{"formula": "bare Si(001)-2×1 surface", "case": "reaction SnH4(g) → SnH3* + H* (dissociative adsorption) at neighbouring atoms of two dimers in one row (bare Ge and bare Ge), 2.36 nm² cell", "xc": "r²SCAN+rVV10", "remark": "not checked against measurements; a state with two lone dangling bonds may have a lower, spin-polarized form", "energy change on going from the separated reactants to the product [eV]": -1.90}
{"formula": "a-In–Ga–Zn–O with cation ratio In:Ga:Zn = 1:1:2", "case": "O atom (bonded to 2 In and 2 Zn at 1.94 to 2.13 Å), defect-free, quenched sample 6", "xc": "r²SCAN with semicore states", "remark": "such values missed their lab check; a learned potential made the glass", "oxygen-17 quadrupolar coupling C_Q [MHz]": 2.09}
{"formula": "wurtzite aluminum nitride", "sg": "P63mc, No. 186", "case": "substitutional Ge on the Al site next to an Al vacancy, in the lowest form on its migration path", "xc": "PBEsol", "remark": "a rival form or path lies close; not checked against measurements", "lowest principal elastic dipole moment at charge -2 and E_F = E_v (positive sign: defect expands the lattice) [eV]": -8.5, "intermediate principal component of the defect elastic dipole in charge state -2, Fermi energy at the valence-band maximum, positive for a defect that expands the host [eV]": 15.5, "highest elastic dipole principal value for the defect with charge -2, Fermi level at the top of the valence band (expansion positive) [eV]": 15.7}
{"formula": "pyridine adsorbed on hydroxylated monoclinic HfO2(-111), with 2.3 terminal OH, 2.3 bridging OH and 2.3 H2O per nm²", "case": "coverage 0.76 per nm², intact", "xc": "r²SCAN+rVV10", "net charge of the adsorbed species by Bader partitioning [e]": 0.06, "adsorption-induced change in vacuum level, ΔE_vac [eV]": -0.86}
{"formula": "amorphous gallium-zinc oxide (5:1 Ga:Zn)", "case": "O atom (bonded to 2 Ga and 1 Zn; 3.76 Å from the defect) at an O vacancy holding one H (charge -1; as H on metal; the missing O was bonded to 3 Ga; nearest metals Ga at 1.5 Å, Ga at 1.7 Å, Ga at 1.9 Å, Ga at 3.3 Å and Ga at 3.5 Å)", "xc": "r²SCAN", "remark": "such values missed their lab check; a learned potential made the glass; metals trap two of the electrons, and in HSE06 such forms are almost never as stable as charge +1", "oxygen-17 quadrupolar coupling C_Q [MHz]": 5.13, "η_Q": 0.20}
{"formula": "the reaction cyclo[CH2CH2CH2CH2CH2CH2CH2CH]* → cyclo[CH2CH2CH2CH2CH2CH2CHCH]* + H* on Al/Ir-terminated IrAl(110)", "xc": "r²SCAN+rVV10//rev-vdW-DF2", "remark": "not checked against measurements", "reaction energy with each species adsorbed separately [eV]": -0.90}
{"formula": "amorphous HfO2 film with Ti3AlC(001) top and bottom electrodes", "case": "model's 13 Hf atoms bonded to six O in the amorphous HfO2 in a stack", "xc": "PBEsol on r²SCAN geometries", "remark": "atoms' shifts narrowly missed their lab check; one small model of the interface; the stack's own moments are left out; the shift's zero is unsure by a few tenths of an eV; the frozen core made Hf's shifts 21% too large in test molecules", "average initial-state Hf 4f core-level shift relative to the mean line in amorphous HfO2 3 to 5.5 Å from the metal [eV]": -0.12, "minimum initial-state Hf 4f core-level shift relative to the mean line in amorphous HfO2 3 to 5.5 Å from the metal [eV]": -0.54, "maximum initial-state Hf 4f core-level shift relative to the mean line in amorphous HfO2 3 to 5.5 Å from the metal [eV]": 0.14}
{"formula": "bare Al(110) following bromine adsorption, 13.3 × 10¹⁴ cm⁻² Br added", "case": "0.90 nm² cell", "xc": "r²SCAN+rVV10", "remark": "a rebuilt layer, which a real surface needn't reach; from a provisional projection", "back-bond strength as mean ICOHP before modification, Al–Al bonds that stay intact at surface Al bonding to 1 added Br [eV]": -2.15, "mean ICOHP of remaining aluminum–aluminum back bonds after the modification at surface Al attached to 1 added Br [eV]": -2.32}